EuCO3 (P21/m) by r²SCAN+rVV10 -> mean atomic volume 12.8 A^3/atom